PET-MAD (a learned potential) predicts that the Si hop via Si0–Si2+–O at the (001) Si/SiO2 interface (model A, entry 38, d_Si–Si = 2.34 Å, θ_Si–O–Si = 143°) has a ΔEf referenced to the same atom in the Si crystal of 4.05 eV and an E_final − E_initial for the jump of 0.471 eV. PET-MAD (a learned potential) gives P hopping along Si³⁺-O-Si⁴⁺ at a thick rough Si(001)/SiO2 interface, model E (across 7: Si-O-Si 129°) at +4.0% strain a ΔEf referenced to the same atom in the Si crystal of 2.92 eV and a migration energy of 1.10 eV. PET-MAD (a learned potential) gives germanium migration via Si³⁺–Si³⁺–O in a-SiO2 with an O vacancy (entry 5, d(Si–Si) = 2.32 Å, ∠Si–O–Si = 148°) a ΔEf referenced to the same atom in the Si crystal of 3.16 eV and an E_final − E_initial for the jump of 0.853 eV.